DFT results

rev-vdW-DF2 gives the reaction Ni(dmap)* + H* → Ni* + Hdmap* on Si-terminated NiSi2(111) (Hdmap: 1-dimethylamino-2-propanol, dmap: 1-dimethylamino-2-propoxide) (remark: this method missed its lab check; the saddle is only one stage's, and another may be higher; DFT didn't follow the whole path) an activation energy relative to the separately adsorbed reactants of 2.00 eV.
r2SCAN on r2SCAN+rVV10 geometries gives the reaction B-C + NH3 → B-NH2 + H-C of one molecule with one B-C bond in H-containing amorphous SiBCN (8 at.% H, simulated as Si28B24N54C8H10) (one representative bond, d(B–C) = 1.57 Å, attacked B bound to 2 N + 1 C, leaving C to 2 B + 2 Si, angles to the bond at C = 108°, 113°, 114°) (remark: barely checked against measurements; the glass is a bond-switching model; this glass's gap and easiest reactions may be those of defects; probably about 0.2 eV too low, to judge by coupled cluster on molecules) a reaction barrier measured from the free molecule and the empty glass of 2.06 eV and an energy barrier relative to the most stable pre-reaction complex at the bond of 2.07 eV.
ωB97M-V//ωB97X-D3(BJ) gives the gas-phase dissociative ionization e⁻ + SnCl2(NMe3) → SnCl(NMe3) + Cl⁺ + 2 e⁻ (remark: not checked against measurements) a thermochemical threshold at 0 K of 17.17 eV.
PBE0-D3(BJ)//ωB97X-D3(BJ) gives the gas-phase dissociation MoCpBr → MoCp + Br (remark: not checked against measurements) a dissociation energy at 0 K of 4.68 eV.
transition-state theory on optB88-vdW//r2SCAN+rVV10 gives the reaction Et2S → C4H9S* + H* (by C-H scission; Et2S = diethyl sulfide) on bare Mo(110) (1.12 nm² cell, gas at 10 Pa) (remark: r2SCAN+rVV10 missed its lab check on sticking probabilities; assumes that the H is carried off) a common logarithm of the net per-site reaction rate in s⁻¹ at 150 °C, competition from other reactions ignored of 4.4, a common logarithm of the net per-site reaction rate in s⁻¹ at 250 °C, competition from other reactions ignored of 4.4, a common logarithm of the net per-site reaction rate in s⁻¹ at 350 °C, competition from other reactions ignored of 4.3 and a common logarithm of the net per-site reaction rate in s⁻¹ at 450 °C, competition from other reactions ignored of 4.3.
LAK on r2SCAN+rVV10 geometries predicts that 2H-MoSe2 (P63/mmc) with N on 1.56% of the Se sites (5.0×10²⁰ cm⁻³) (bulk layered crystal, periodic array of neutral dopants, at the undoped r2SCAN+rVV10 lattice, no spin-orbit coupling) (remark: not checked against measurements; its carriers are neither clearly free nor bound) has an energy shift of the lowest minority-spin split CBM level relative to the undoped host of 0.038 eV, a spectral weight (SW) of the lowest-energy minority-spin level arising from CBM splitting of 77 %, an energy shift on doping of the second-lowest component of the split conduction band minimum in the minority-spin channel of 0.157 eV and a 2nd-lowest Ec sublevel spectral weight (minority spin) of 14 %.
LAK + Boltzmann transport with a constant mean free path predicts that IrSn2 (Fm-3m) (r2SCAN structure) (remark: the same calculation in r2SCAN missed its lab check) has an effective carrier density derived from the magnitude of the averaged Hall coefficient at 295 K of 1.69 ×10²² cm⁻³ and a Hall mobility per nanometre of carrier mean free path (T = 295 K) of 2.94 cm²/Vs.
r2SCAN meta-GGA predicts that missing O atom with N added, near the boundary of amorphous Al2O3 on amorphous InGaZnO4 (within non-crystalline InGaZnO4, 1.6 Å from interface no. 2) (remark: one site in one model; the glass itself may hold the carrier; includes a wider rearrangement of the stack; an unsure charge correction; the same calculation in HSE06 missed its lab check) has a (+4/+3) charge transition level above the VBM of amorphous InGaZnO4 of 0.30 eV, a (+3/0) charge transition level above the VBM of amorphous InGaZnO4 of 0.82 eV and a (+3/-1) charge transition level above the VBM of amorphous InGaZnO4 of 0.82 eV.
transition-state theory on HSE06-D3(BJ)//r2SCAN+rVV10 predicts that the reaction Si-H* + PCl3 → Si-PCl2* + HCl on hydrogen-terminated silicon (110) surface with one H atom on each topmost Si (A = 1.25 nm², P = 10 Pa) (remark: r2SCAN+rVV10 missed its lab check on sticking probabilities; with estimated vibrations) has a log10 of the rate constant from the adsorbed state in s⁻¹ at 250 °C of -7.5.
r2SCAN meta-GGA gives an N atom (bonded to 6 Ti at 2.08 to 2.15 Å; 3.0 Å from the defect's centre; 1.1 Å into the electrode from the electrode's outer plane that the polarization points away from) at an O vacancy (1.3 Å outside the electrode's outer plane that the polarization points away from) in a stack of orthorhombic Hf0.5Zr0.5O2 between TiN(111) electrodes with 5.6 more O per nm² (remark: one small model of the interface; the oxide has a head-to-head domain wall) a ground-state Bader charge of N of -1.88 e.
GGA-PBEsol gives the 1/2⟨110⟩ edge dislocation in Pd (Fm-3m) (Burgers vector 1/2⟨110⟩, line along ⟨112⟩, glide plane (111), dipole array with cores 24 Å apart) (remark: not checked against measurements; includes a splitting whose width the cell sets) an Ec at r0 = b of 0.115 eV/Å.
GGA-PBEsol predicts that W(Ge) in diamond-cubic germanium (Fd-3m, No. 227) (neutral defect with 2 unpaired electrons) (remark: from a small supercell, whose images affect the defect strongly) has a W–Ge distance to the 4 nearest Ge neighbors of 2.46 Å.
LAK on r2SCAN geometries gives an In atom (neighbours O at 2.15, 2.16, 2.22 and 2.23 Å; nearest metal Zn at 2.93 Å; 1.97 Å from the defect) with the most spin in its sphere at an O vacancy (charge +1; the missing O was bonded to 3 In; nearest metals In at 2.0 Å, In at 2.0 Å, In at 2.2 Å, Zn at 3.2 Å and Zn at 3.2 Å) in amorphous In-Zn-O with In:Zn = 1:5 (remark: a learned potential made the glass; it may ionize in a larger cell; this form is never the stable one in HSE06) a Ns↑ − Ns↓ in the atom's PAW sphere of 0.081 electrons, a p spin population ρp inside the atom's PAW sphere of 0.061 electrons and a l = 2 spin population in the atom's PAW augmentation sphere of 0.003 electrons.
HSE06 (partly with r2SCAN force constants) + T-matrix and Boltzmann transport gives As(Si) in beta-silicon nitride (q = +1, defect density 1×10²⁰ cm⁻³, without phonon-carrier scattering, orientational average) (remark: the same calculation in r2SCAN missed its lab check on dopants that give free carriers; the defect's scattering is probably a little low; this method makes the pure crystal's conductivity far too high) an increase in thermal resistivity at 300 K of 3.8 m K/kW.
rev-vdW-DF2//r2SCAN+rVV10 predicts that the reaction Cl* + H* → HCl(g) (recombinative desorption) at the two atoms of one dimer (Si-Cl and Sn-H) on otherwise H-covered Si(001)-2×1 (2.36 nm² cell) (remark: r2SCAN+rVV10 missed its lab check on barriers) has a barrier height of 1.76 eV, an energy barrier of the reverse surface reaction, from adsorbed products of 0.05 eV and an overall activation energy, largest rise from any state to a later one, with desorption included of 2.01 eV.
HSE06 + transition-state theory with a kT/h prefactor predicts that a Ga dangling bond (backed by three N) near the interface of Si3N4 on the polar faces of GaN (0.6 Å into the GaN from interface 1, the Ga face, (0001), of GaN against Si3N4, total charge +1, reaction: Ga-H + H on an anion → bare Ga + H2) (remark: one path at one site in one model; not checked against measurements) has a log10(kf/s⁻¹) with zero-point energy correction at 125 °C of -2.8, a log10(kf/s⁻¹) with zero-point energy correction at 400 °C of 3.9, a log10(k_rev/s⁻¹) with zero-point energy correction at 125 °C of 8.6 and a log10(k_rev/s⁻¹) with zero-point energy correction at 400 °C of 10.6.